DFT results

1. MnZn4S5 (space group Cm), (510) surface, MnZn4S5 termination above MnZn4S5, from the bulk band edges: r²SCAN electron affinity 3.51 eV
2. LiO3 (space group Imm2), (110) surface, ending in O over LiO, from the bulk band edges: HSE06 electron affinity 4.33 eV
3. Cu2O3 (space group R-3c), (0001) surface, Cu termination above 3 O, from the bulk band edges: r²SCAN electron affinity 6.04 eV
4. ZrBa3S5 (space group I4/mcm), (112) surface, half a plane of Ba4S2 termination above 2 S, from the bulk band edges: HSE06 electron affinity 1.54 eV
5. ScNbIr2Sb2 (space group Pmn21), (001) surface, ending in half a plane of Ir over Ir and NbSb, from the bulk band edges: HSE06 electron affinity 3.21 eV
6. Tm2SrO4 (space group Pnma), (100) surface, half a plane of Sr termination above O, O, Tm2O, O, O, Tm2O, O, O, 2 Sr and O, from the bulk band edges: HSE06 (remark: 4f levels left out) electron affinity -0.56 eV
7. y-Y2Si2O7, (103) surface, SiO2 termination above Y2O3, from the bulk band edges: r²SCAN electron affinity 0.69 eV
8. ordered Sc0.5Al0.5N (space group Pmc21), (110) surface, ScAlN2 termination above ScAlN2, from the bulk band edges: HSE06 electron affinity 0.85 eV